- gas-phase silylation Ni(tmeda)Cl2 + SiH4 → Ni(tmeda)(SiH3)Cl + HCl, tmeda: tetramethylethylenediamine: ωB97M-V//ωB97X-D3(BJ) (remark: not checked against measurements) activation enthalpy at 298 K relative to the separated reactants on the triplet surface 152.2 kJ/mol
- reaction of InF3 with SiHCl3 to form In(SiCl3)F2 and HF in the gas phase: CCSD(T)//ωB97X-D3(BJ) (remark: not checked against measurements) ΔH_rxn at 298 K 0.4 kJ/mol
- diffusion of the Cu self-interstitial along the Σ5 (310)[001] symmetric tilt grain boundary in θ-CuAl2: r2SCAN meta-GGA (remark: not checked against measurements) activation energy for migration along [001] 1.19 eV, activation energy for migration along [1-30] 1.79 eV, excess migration barrier over bulk for the easiest direction 0.44 eV, migration barrier in the easiest direction minus the bulk's, plus the segregation energy -0.64 eV
- rearranged form of amorphous Al2O3 with F, one impact of a neutral 50 eV Ar atom, incident along the normal, aimed at a point 0.1 Å from the middle of the widest gap between the top atoms, on a line that passes 0.39 Å from Al 1.4 Å below the top and 1.55 Å from O 0.9 Å below the top, slab at 0 K: r²SCAN molecular dynamics (remark: the slab is thin for this impact; one trajectory, not a mean; a learned potential made the glass) kinetic energy of the retained atoms at the end of the 264 fs run 10.29 eV, end-of-run PE gain (after 264 fs) 18.06 eV, energy dissipated by the damping representing the surrounding solid by the end of the 264 fs run 19.67 eV
- a-InGaZnO (In:Ga:Zn = 10:1:1), O atom (bonded to 3 In; 3.93 Å from the defect) at interstitial H (charge +1; as a hydroxyl; nearest metals In at 2.5 Å, In at 2.6 Å, In at 2.6 Å, In at 2.7 Å and In at 3.2 Å): HSE06 on r²SCAN geometries (remark: such values missed their lab check; a learned potential made the glass) C_Q(¹⁷O) 5.08 MHz
- CH3CH2I(ads) on Ir(111) with an initial EtCp coverage of 1.9 per nm², cell cross-section 1.61 nm^2: RPBE//rev-vdW-DF2 (remark: the same calculation in rev-vdW-DF2 missed its lab check on clean surfaces; the clean surface's cell may differ in width) adsorption energy relative to that on the clean surface (positive = destabilized) 0.08 eV
- substitutional Zn on an Al site near the amorphous Al2O3/amorphous InGa3Zn2O8 interface, 5.2 Å into the amorphous Al2O3 from interface 1, at a site bonded to 6 O, Fermi level at the VBM of amorphous InGa3Zn2O8, against hcp Zn and fcc Al: r2SCAN meta-GGA (remark: one site in one model; not checked against measurements) E_f (q = 0) 6.14 eV, E_f (q = -1) 6.93 eV
- near-interfacial nitrogen vacancy in the Al2O3/GaN(0001) system, 6.2 Å deep in GaN, interface 2, N-face (000-1) GaN/Al2O3: r2SCAN meta-GGA (remark: one site in one model; the same calculation in HSE06 missed its lab check) (+1/0) charge transition level above the VBM of GaN 2.34 eV
- a Ge dangling bond (backed by two Si and one Ge) near the interface of SiO2 on relaxed Si0.75Ge0.25(001), 0.9 Å into the Si0.75Ge0.25 from interface 1, total charge 0, reaction: Ge• + HCl → Ge-Cl + H: r²SCAN+rVV10 (remark: one path at one site in one model; the released atom ends up bonded, not free; an end point may not be fully relaxed; more than one step, with one saddle converged; not checked against measurements) saddle-point energy relative to the neutral dangling bond and HCl at infinite separation 0.75 eV
- HZO (HfZrO4) (Pc), complex formed by a magnesium-for-hafnium substitution and interstitial hydrogen, polar orthorhombic phase, Hf and Zr in alternate (001) planes, charge 0, spin 1/2, about C1 symmetry, nucleus: Mg with 7 O at 2.06 to 2.36 Å and 1 H at 2.14 Å, part of the defect, 2.1 Å from the atom with the most spin: PBEsol on HSE06 geometries (remark: this charge is never the stable one; the isotropic part lacks core polarization) ²⁵Mg Fermi contact term a_iso 2.71 MHz, ²⁵Mg axial hyperfine parameter b (A∥ = a + 2b) -0.17 MHz
- reaction Rh(CH2CHCHCH2)(Cp)* → Rh(CH2CHCHCH2)* + (Cp)* on Rh(111) precovered with 12.7 H per nm², cell cross-section 1.57 nm^2: RPBE//rev-vdW-DF2 transition-state energy referenced to the vapour-phase reactant 0.44 eV, TS energy shift, covered minus clean surface, gas-referenced 1.04 eV
- conversion of aqueous [Y(H3SiO4)(H2O)7]²⁺ to [Y(H3SiO4)2(H2O)6]⁺ by uptake of H3SiO4⁻ and loss of H2O, ligand, in any protonation state: silicate: r²SCAN-D4/SMD//B3LYP-D4 with 12 explicit outer waters (remark: the same calculation in ωB97M-V/SMD missed its lab check; the method's mean absolute error on like measurements is 2.9 log units) log K for binding at 25 °C 5.1
- amorphous In-Ga oxide (In:Ga = 1:1), O atom (neighbours Ga at 1.87 Å (which has 4 O), Ga at 1.99 Å (5 O), In at 2.06 Å (4 O); 3.91 Å from the defect) at an O vacancy (charge 0; the missing O was bonded to 3 Ga; nearest metals Ga at 1.4 Å, Ga at 1.9 Å, Ga at 2.3 Å, In at 3.4 Å and Ga at 3.7 Å), 1 eV broadening, energy scale calibrated to ZnO's measured peak: LAK with a full core hole on r²SCAN geometries (remark: such values missed their lab check; a learned potential made the glass) photon energy of the 5th of 5 absorption maxima at the oxygen K edge 544.4 eV
- molybdenum (Mo) (Im-3m), interstitial H paired with Al substituting for Mo, supercell size: 108 sites: r2SCAN meta-GGA (remark: not checked against measurements; only an order of magnitude, with no vibrational entropy) common logarithm of the equilibrium pair formation constant at 100 °C (pairs over the product of unbound solutes, each normalised per host atom, at infinite dilution) 2.2, common logarithm of the equilibrium pair formation constant at 400 °C (pairs over the product of unbound solutes, each normalised per host atom, at infinite dilution) 1.8
- Cl on Sc sites at the coincidence-matched interface of Si-terminated 3C-SiC(111) with Al3Sc(111), A = 1.16 nm² per solute, coincidence lattice of 4:13 surface meshes, azimuthal rotation 13.9°, SiC strained by 4.1% and 4.1%: RPBE (remark: the same calculation in r2SCAN missed its lab check; an idealized interface, with no sites tried inside the SiC; the conductor would break within itself first) free-surface minus interface segregation energy per solute atom (Rice-Wang, negative = embrittling), with the solute on the Al3Sc fracture surface -0.88 eV
- dissociation of adsorbed H2O into OH* and H* on Ru(0001) bearing 2.9 trimethylenemethane per nm², 1.02 nm² cell, tmm: trimethylenemethane: rev-vdW-DF2 (remark: this method missed its lab check on clean surfaces' barriers; it binds differently on the clean surface) TS energy shift, covered minus clean surface, gas-referenced 0.19 eV
- formation of Mo(N(CH3)2)I3 and SiH3I from MoI4 and SiH3N(CH3)2 by gas-phase ligand exchange: PW6B95-D3(BJ)//ωB97X-D3(BJ) (remark: not checked against measurements) activation enthalpy at 298 K relative to the separated reactants on the triplet surface 18.4 kJ/mol
- (101)-oriented alpha-cristobalite SiO2 with 4.9 Q3 Si-OH surface sites per nm², band of the Si-O stretch of OH bonded to Si (mixed with the bend of OH bonded to Si; motion of the slab's own bonds; 8 modes per cell) at the reacting site before the step O-H* + MoCl5 → O-MoCl4* + HCl, supercell cross-section 1.6 nm²: r²SCAN+rVV10 (remark: such values missed their lab check in r2SCAN+rVV10) lowest harmonic frequency in the band 890 1/cm, ω_harm (highest mode of the band) 957 1/cm, harmonic frequency ω seen with the IR field perpendicular to the surface plane 926 1/cm, IR frequency in the harmonic approximation, with the E-field along the surface 914 1/cm
- gaseous AsH2(hmds), name: (bis(trimethylsilyl)amino)arsine: binary-encounter-Bethe (BEB) theory on Hartree-Fock orbitals with an ωB97M-V threshold (remark: not checked against measurements) Maxwellian electron-impact ionization rate coefficient at T_e = 2 eV 7.2e-16 m³/s, Maxwellian electron-impact ionization rate coefficient at T_e = 3 eV 5.8e-15 m³/s, Maxwellian electron-impact ionization rate coefficient at T_e = 5 eV 3.9e-14 m³/s, Maxwellian electron-impact ionization rate coefficient at T_e = 10 eV 2.1e-13 m³/s
- Al7BN8 (Cm), iron-for-aluminum substitution, ordered compound, not a random alloy, Wyckoff site 4b, 4 × N at d_avg = 1.90 Å: DD-RSH-CAM (remark: this method missed its lab check on levels) emission linewidth at 300 K for hole capture by the -1 charge state 0.64 eV
- a single W adatom on Al(111) with W in a quarter of its top layer: r²SCAN+rVV10 (remark: not checked against measurements; the adatom is partly embedded, or the surface buckles under it; the added element's arrangement is assumed) E_d (hopping, easiest direction) 2.115 eV, E_a for exchange with a surface atom 0.454 eV
- outward C diffusion at RuAl(110) (Al/Ru termination), 1.3 carbon atoms per square nanometer, reaching the best surface site from the best buried site no deeper than 2.15 Å: RPBE on rescaled rev-vdW-DF2 geometries (remark: not checked against measurements) E_a (overall, without ZPE) 0.56 eV
- 4H-silicon carbide, complex formed by a fluorine-for-carbon substitution and a phosphorus-for-carbon substitution, kk configuration on the C sublattice in 4H, +1 charge state, total spin 1/2, near-C1 symmetry: DD-PBE0 on HSE06 geometries total spin-up minus spin-down population of the C atoms 0.25 electrons, total spin-up minus spin-down population of the F atoms 0.06 electrons, total spin-up minus spin-down population of the P atoms 0.02 electrons, total spin-up minus spin-down population of the Si atoms 0.67 electrons
- trinickel silicide (Ni3Si) (Pm-3m), L1₂, (111) plane, [11-2] shear direction, other stresses zero: r2SCAN meta-GGA small-strain shear modulus 102 GPa
- wurtzite-type Al0.86B0.14N(0001) capacitor with N-terminated NbN(111) electrodes at zero bias, 8 cation planes thick, ordered alloy (minority cations in zigzag chains), epitaxially strained rock-salt NbN, single polar domain, cation planes indexed along the polarization direction: r²SCAN+rVV10 (remark: not checked against measurements; an electrode reconstructed; an interface reacted) PDOS of cation plane 7 at the Fermi level 0.0010 per eV per cation, PDOS of cation plane 8 at the Fermi level 0.0077 per eV per cation
- Al(CH3CH(CH2)CH3)(acac) adsorbed on Al/Cu-terminated η2-CuAl(001) (axes b < c < a), acac: acetylacetonate: optB88-vdW//rev-vdW-DF2 (remark: the same calculation in rev-vdW-DF2 missed its lab check) formation energy relative to Al(s), CH4(g), H2O(g) and H2(g) 3.19 eV
- amorphous InGaZnO4 (cooled at 3 K/ps), nearest metal to an H on metal at an O vacancy holding one H (charge +1): r2SCAN meta-GGA (remark: such values missed their lab check; a learned potential made the glass; some sites include a lasting rearrangement of the glass) average absolute value of e²qQ/h (C_Q) for ⁶⁷Zn at 9 such sites occupied by zinc 22.4 MHz, smallest magnitude of C_Q = e²qQ/h for ⁶⁷Zn among 9 sites where the species is Zn 9.8 MHz, ⁶⁷Zn C_Q magnitude (max of 9 Zn sites) 29.7 MHz, 1σ dispersion in the magnitude of C_Q (e²qQ/h) for ⁶⁷Zn over 9 zinc sites 6.1 MHz, gallium-71 quadrupolar coupling magnitude C_Q averaged across 10 sites where the atom is gallium 16.1 MHz, minimum absolute ⁷¹Ga quadrupolar coupling constant C_Q among 10 sites where that atom is Ga 10.0 MHz
- isolated Au adatom on Ag(111) under 3% biaxial tensile strain: transition-state theory on RPBE with r²SCAN+rVV10's prefactor (remark: not checked against measurements) surface-diffusion hop rate per path, lowest-barrier direction, 25 °C 4.4e+10 s⁻¹
- hydroxylated monoclinic ZrO2(001), with 7.5 bridging OH per nm², after replacing 1.9 OH per nm² by F, reaction OH(surface) + HF(g) → F(surface) + H2O(g), 1.07 nm² cell: rev-vdW-DF2//r²SCAN+rVV10 (remark: not checked against measurements) mean reaction energy between zero coverage and this coverage -0.46 eV, mean ΔE_rxn from 0.9 nm⁻² up to this coverage -0.45 eV
- β-Si3N4 (P63/m), O on N's site next to a vacancy of N, on the N site with 3 Si neighbours at a mean 1.73 Å and the N site with 3 Si neighbours at a mean 1.74 Å, net spin 0 μB at charge 0 and 1 μB at charge -1, in a metastable form at charge 0: r2SCAN meta-GGA (remark: such values missed their lab check) luminescence band width at 0 K for capture of an electron by the defect with charge 0 0.56 eV, emission linewidth at 0 K for hole capture by the -1 charge state 0.49 eV
- cleavage of the Si–C bond in SiF3-C(SiH3)3 (model cluster for SiC or SiCO) by aqueous F⁻, 3 additional explicit water molecules, 1 M etchant, associative mechanism: PBE0-D3(BJ)/SMD//B3LYP-D4 (remark: this method missed its lab check; the change with temperature is unreliable; rough, as its top isn't a saddle) per-bond log10 TST rate (rate in s⁻¹) for 1 M etchant at T = 80 °C -1.0
- dissociation of adsorbed SiH3Cl into adsorbed SiH2Cl and adsorbed H on the Si-terminated (011) surface of PtSi (b < a < c setting) precovered with 15.8 Si per nm², cell cross-section 1.58 nm^2: RPBE//rev-vdW-DF2 (remark: the search may have missed a lower arrangement of the layer) transition-state energy referenced to the vapour-phase reactant 0.77 eV